First-principles data

[r2SCAN+rVV10 (on a learned potential's structures, which DFT didn't relax again where its forces were small, with any size correction from that potential's own relaxations)] NaYCl4 [P2/m], ion: Na, by: vacancy, directions: 1: migration barrier for vacancy-mediated Na diffusion = 0.42 eV